Computed values

- Hf<sub>3</sub>VN<sub>4</sub> (P-6m2), cell parameters taken from Hf<sub>3</sub>NbN<sub>4</sub>: PBEsol+DMFT largest lasting moment of a d shell in the paramagnet 0.814 μB, largest instantaneous moment of a d shell 1.888 μB, mass enhancement of the quasiparticles 1.520
- FePb (Cmmm): PBEsol+DMFT largest lasting moment of a d shell in the paramagnet 2.111 μB, largest instantaneous moment of a d shell 2.485 μB
- TiMo2SiC4 (P3m1): PBEsol+DMFT largest lasting moment of a d shell in the paramagnet 0.086 μB, largest instantaneous moment of a d shell 1.734 μB, mass enhancement of the quasiparticles 1.081
- anti-CdI2-type dititanium monoxide: PBEsol+DMFT largest lasting moment of a d shell in the paramagnet 0.061 μB, largest instantaneous moment of a d shell 1.575 μB, mass enhancement of the quasiparticles 1.220